Simulation summary

According to PET-OMat-S (machine-learned potential), VTa$_2$NbS$_8$ (space group Pmmm) (-1% isotropic strain within the (001) plane) has an energy relative to the unstrained cell of 3.316 meV/atom and a mean in-plane stress, positive in tension of -2.715 GPa.
According to DFT-PBE, ordered In0.25Ga0.25Al0.5N (space group P-42m, tetragonal) (-1% uniaxial strain along [100]) has an energy relative to the unstrained cell of 0.582 meV/atom and a uniaxial stress, positive in tension of -1.451 GPa.
According to PET-OMat-S (machine-learned potential), WTiO$_4$ (space group P2$_1$/c) (+2% axial strain along [100] at fixed cross-section) has an energy relative to the unstrained cell of 4.399 meV/atom and a uniaxial stress, positive in tension of 6.003 GPa.
According to GFN1-xTB (tight binding), In2PAs (space group P-4m2) (+2% biaxial strain in the (100) plane) has an energy relative to the unstrained cell of 6.275 meV/atom and a mean in-plane stress, positive in tension of 1.860 GPa.
At the DFT (LDA) level, K$_2$PdC$_2$ (space group P$\bar{3}$m1) (uniaxial strain ε = +2.4% along [0001]) shows an energy relative to the unstrained cell of 11.02 meV/atom and a uniaxial stress, positive in tension of 6.415 GPa.
At the MACE-MPA-0 (machine-learned potential) level, Pd$_2$Ni$_2$GeSi$_3$ (space group Pm) (+0.75% isotropic strain within the (010) plane) shows an energy relative to the unstrained cell of 0.747 meV/atom and a mean in-plane stress, positive in tension of 1.159 GPa.
At the DFT (LDA) level, Mg2GeSiN4 (space group Pc) (+1.5% uniaxial strain along [100]) shows an energy relative to the unstrained cell of 2.009 meV/atom and a uniaxial stress, positive in tension of 4.059 GPa.
At the rigid-ion Morse (force field) level, Cu2O (space group Pn-3m) (+6.75% shear strain between [001] and [110]) shows an energy relative to the unstrained cell of 3.769 meV/atom and a shear stress of 1.435 GPa.
At the DFT-PBEsol level, LiFeN (space group P63mc) (+0.75% uniaxial strain along [0001]) shows an energy relative to the unstrained cell of 0.105 meV/atom and a uniaxial stress, positive in tension of 0.701 GPa.
According to DFT (LDA), a 2D slab of WMoSe$_4$ (under an in-plane biaxial strain of +4%) has an energy relative to the unstrained cell of 42.94 meV/atom and a mean in-plane stress, positive in tension of 5.251 N/m.
At the DFT (r2SCAN) level, a 2D slab of ScInNb$_2$S$_4$Se$_4$ (under an in-plane biaxial strain of +4%) shows an energy relative to the unstrained cell of 22.26 meV/atom and a mean in-plane stress, positive in tension of 2.204 N/m.
According to DFT-PBE, a sheet of BN (+3% biaxial strain in its plane) has an energy relative to the unstrained cell of 48.68 meV/atom and a mean in-plane stress, positive in tension of 9.229 N/m.
According to DFT-PBE, InAl3Sb4 (space group Pmm2) (-2.25% biaxial strain in the (100) plane) has an energy relative to the unstrained cell of 9.771 meV/atom and a mean in-plane stress, positive in tension of -2.225 GPa.
At the Stillinger-Weber (force field) level, 8H-ZnS (space group P6$_3$mc) (-1.5% (10$\bar{1}$0) biaxial strain, out-of-plane dimension fixed) shows an energy relative to the unstrained cell of 5.616 meV/atom and a mean in-plane stress, positive in tension of -3.384 GPa.
At the SevenNet-l3i5 (machine-learned potential) level, TiTaMo$_6$ (space group P4/mmm) (uniaxial strain ε = +1% along [100]) shows an energy relative to the unstrained cell of 0.629 meV/atom and a uniaxial stress, positive in tension of 1.245 GPa.
According to DFT (LDA), corundum-type In$_2$O$_3$ (+4.5% [1$\bar{1}$00]/[0001] shear strain) has an energy relative to the unstrained cell of 4.903 meV/atom and a shear stress of 2.737 GPa.
According to PET-OMat-S (machine-learned potential), Si$_5$C$_3$ (space group Cm) (-1.6% isotropic strain within the (001) plane) has an energy relative to the unstrained cell of 6.037 meV/atom and a mean in-plane stress, positive in tension of -4.684 GPa.
At the Tersoff (force field) level, SiGe (space group P63mc) (-1.5% biaxial strain in the (0001) plane) shows an energy relative to the unstrained cell of 6.275 meV/atom and a mean in-plane stress, positive in tension of -3.174 GPa.
At the DFT-PBE level, GeO$_2$ (space group C2/c) (-0.8% isotropic strain within the (001) plane) shows an energy relative to the unstrained cell of 0.690 meV/atom and a mean in-plane stress, positive in tension of -0.563 GPa.
According to MACE-MPA-0 (machine-learned potential), Ta$_2$CN (space group P3m1) (-3% isotropic strain within the (0001) plane) has an energy relative to the unstrained cell of 18.53 meV/atom and a mean in-plane stress, positive in tension of -8.045 GPa.
According to SevenNet-l3i5+D3(BJ) (machine-learned potential), Sr$_6$GaN$_5$ (space group P6$_3$/mcm) (+2% isotropic strain within the (0001) plane) has an energy relative to the unstrained cell of 7.019 meV/atom and a mean in-plane stress, positive in tension of 2.668 GPa.
According to SevenNet-l3i5 (machine-learned potential), Hf$_5$C$_2$N$_3$ (space group R$\bar{3}$m) (-4.5% isotropic strain within the (0001) plane) has an energy relative to the unstrained cell of 76.77 meV/atom and a mean in-plane stress, positive in tension of -23.73 GPa.
At the rigid-ion Morse (force field) level, MgZnO$_2$ (space group Pm) (-0.75% isotropic strain within the (001) plane) shows an energy relative to the unstrained cell of 0.542 meV/atom and a mean in-plane stress, positive in tension of -0.964 GPa.
At the PET-OMAD-S (machine-learned potential) level, a 2D slab of PdTa$_2$S$_4$Se$_2$ (under an in-plane biaxial strain of +2%) shows an energy relative to the unstrained cell of 8.366 meV/atom and a mean in-plane stress, positive in tension of 1.951 N/m.